Computed values

crystal; space group; case; method; electron affinity χ [eV]
tetragonal RbAlO₂ (rubidium aluminate); I4̄2d, #122; (110) facet, 4.0 Å slab; r2SCAN+D3(BJ)-ATM; 1.59
KTlO2; R-3m; (11-20) surface, 6.9 Å film; r²SCAN; 3.12
triclinic YAsS₄; P1̄, #2; 2D form, thickness of 2 layers; rev-vdW-DF2; 5.39
orthorhombic Na₂KP(010) surface; Pmmn, #59; 9.6 Å slab; r²SCAN; 1.89
Sc3BiS6; P21/m; (010) surface, 7.5 Å film; LDA; 4.38
trigonal MnScCsBr₆(112̄0) surface; P312, #149; 3.4 Å slab; GGA-PBEsol; 3.66
monoclinic ScYTe₃(010) surface; P2₁/m, #11; 4.2 Å slab; HISS+SOC; 3.96
monoclinic AsP; P2₁/m, #11; 2D form, thickness of 3 layers; optB86b-vdW; 4.57